First-principles data

Compound & Symmetry & Case & Theory & Result \\
\hline
Ag2 Ir1 Sc4 Zn1 & R$\bar{3}$m & at 12 GPa & r²SCAN & volume 17 Å³/atom \\
F2 Ge1 H3 N1 O1 S1 & P$\bar{1}$ & at 0.5 GPa & B1WC & theoretical band gap 6.8 eV \\
As1 Ca2 Cs2 P1 & P4mm & on the lattice of Cs2Sr2PAs & LAK & theoretical smallest direct gap 1.825 eV \\
I4 Li1 Mn1 & P2/m & - & HSE & density of states within about 0.2 eV of the Fermi level 0.158 states/eV per atom; spin polarisation near the Fermi level 96.49 %; largest spin moment on one atom 4.277 μB \\